DFT results

According to r2SCAN+rVV10, a stepped Ag(100) surface with a single Co adatom at a close-packed step has a distance to the nearest Ag atom (at the step's foot) of 2.58 Å, a Bader charge (at the step's foot) of 0.23 e and a magnitude of its Hirshfeld spin moment (at the step's foot) of 2.13 μB.